| Crystal | System | Method | Mean Born effective charge of Y [e] | Mean Born effective charge of Zr [e] | Mean Born effective charge of W [e] | Mean Born effective charge of O [e] |
|---|---|---|---|---|---|---|
| ZrO2 (polar orthorhombic, No. 29) doped with Y and W on 6.25% and 3.12% of the cation sites respectively | stress-free, one quasi-random Zr29Y2WO64 cell | r²SCAN+rVV10 | 4.05 | 5.38 | 6.74 | -2.67 |